DFT results

r2SCAN-D4//ωB97X-D3(BJ) gives dissociative electron attachment to gas-phase SiH2(PH3) producing SiH2⁻ and PH3 (remark: not checked against measurements) a thermodynamic threshold energy at 0 K of -0.13 eV.
rev-vdW-DF2 with spin-orbit coupling gives a 5-layer stack of BN in Ab Bc Cb Bc Ab stacking (sites lettered from the bottom, anions in capitals) (remark: not checked against measurements) an absolute K-point VBM position (referenced to the vacuum above) of -6.038 eV, a VBM weight on layer 1 from the bottom of 50 %, a VBM weight on layer 2 from the bottom of 0.00 %, a VBM weight on layer 3 from the bottom of 0.00 %, a VBM weight on layer 4 from the bottom of 0.00 % and a VBM weight on layer 5 from the bottom of 50 %.
r2SCAN+rVV10 predicts that wurtzite Al0.75Sc0.25N with La on 8.33% of the cation sites ((0001) film at +3% biaxial strain, one quasi-random Al32Sc12La4N48 cell) has an effective coordination number of aluminum of 3.9, a mean bond length of aluminum atoms of 1.935 Å, an effective coordination number of lanthanum of 4.2, a mean bond length of lanthanum atoms of 2.361 Å, an effective coordination number of scandium of 4.1 and a mean bond length of scandium atoms of 2.124 Å.
transition-state theory on r2SCAN+rVV10 (no better than guessing on published processes) gives the initial uptake of MoCl5 after the inhibitor aniline (100 Pa; a layer with a one-molecule gap in each cell wherever it stays) on bare Mo(110) versus α-cristobalite SiO2(101) with 4.9 NH2 per nm² (precursor gas at 10 Pa) (remark: this method missed its lab check on sticking probabilities; first steps on ideal surfaces, not a film's selectivity; the slab has a lower form; this approach missed its lab check on selectivity; uptake on Mo(110) may be too high) a log10 of the uptake rate on Mo(110) over that on aminated cristobalite (250 °C) of 0.0, a log10 of the uptake rate on Mo(110) over that on aminated cristobalite (400 °C) of 0.0 and a log10 of the uptake rate on Mo(110) over that on aminated cristobalite (550 °C) of 0.1.